Computed values

## WTeMo<sub>2</sub>O<sub>12</sub> (P4)
PBEsol results
remark: doubtful
mean electron effective mass: 0.22 electron masses